Calculated properties

At the rev-vdW-DF2 level, subsurface interstitial H under the Mo/Si-terminated tetragonal MoSi2(110) surface (the most weakly bound atom of an adsorbed layer of 9.3 H atoms/nm² (5 per cell), with the others left on the surface, most stable site 2.15 to 4.3 Å deep) (remark: this method missed its lab check on pure metals; reference state: metastable, as a structure with two adatoms bonded lies lower) shows a relative energy vs. surface H of 1.23 eV.

According to LAK on r2SCAN geometries, an O atom (bonded to 3 Ga; 3.46 Å from the defect) at interstitial H (charge -1; as a hydroxyl; nearest metals Ga at 2.4 Å, Zn at 2.5 Å, Zn at 2.7 Å, Ga at 3.2 Å and Ga at 3.2 Å) in amorphous GaZnO_x (Ga/Zn = 2/1) (remark: such values missed their lab check; a learned potential made the glass; metals trap two of the electrons) has a ¹⁷O quadrupolar coupling constant C_Q of 4.91 MHz.

According to HSE06, the Mg–vacancy complex (MgB–VB) in c-boron nitride (charge -1, spin 1/2, about C1 symmetry, nucleus: N with 3 B at 1.48 to 1.51 Å, 2.8 Å from the atom with the most spin) (remark: the ground state is unsure) has a ¹⁴N principal hyperfine coupling constant (smallest in magnitude) of 12.8 MHz, an intermediate-magnitude principal value of the ¹⁴N hyperfine tensor of 12.8 MHz, a largest-magnitude principal value of the ¹⁴N hyperfine tensor of 42.7 MHz and a core-polarization contribution to the ¹⁴N isotropic hyperfine coupling constant of -9.58 MHz.

At the r2SCAN-D4/SMD//B3LYP-D4 level, the aqueous VO(OH)2-OVO(OH)2 + HCl reaction (V–O cleavage, V2O5 cluster model) (3 additional explicit water molecules, 1 M preassociated etchant, incoming ligand binds to the metal first) (remark: this method missed its lab check; includes the metal's uptake of water; the metal may hold too few waters; forms with a further bridge, which can be much lower, were left out) shows a free energy of the V–Cl bond-forming transition state TS1 relative to the isolated reactants at 25 °C of 41.7 kJ mol⁻¹, a ΔG(INT1) at 25 °C relative to separated reactants (scissile bond intact, incoming non-water ligand coordinated to the metal) of -4.9 kJ mol⁻¹, a Gibbs free energy of the second transition state (H transfer) relative to the separated reactants at 25 °C of 37.0 kJ mol⁻¹, a second-intermediate free energy referenced to the free reactants (bond not yet broken, entering group other than water bonded to the metal, 25 °C) of 37.3 kJ mol⁻¹ and a Gibbs free energy of TS3 (V-O bond cleavage) relative to the separated reactants at 25 °C of 50.9 kJ mol⁻¹.